- Re$_{3}$N (Amm2), W dopant on a Re site (12-fold site), 1-in-24 doping, with +3% equibiaxial strain parallel to (11-20): PET-OMat-S (machine-learned potential) substitution energy 0.28 eV
- delta-TaNi$_{3}$: r2SCAN (remark: doubtful: it includes the strain energy of another functional's geometry) energy of formation -0.33 eV/atom
- VNbO4 (Pmma), neutral V vacancy, 24-atom cell: PBE mean outward shift of the defect site's first shell of neighbours 0.216 Å, largest shift of a host atom 0.389 Å
- (100) anatase-type SnO$_{2}$ surface, 4.0-Å-thick slab: r2SCAN computed band gap 2.40 eV; vs observed: bulk SnO2 (tetragonal): band gap 3.6 eV (bulk value)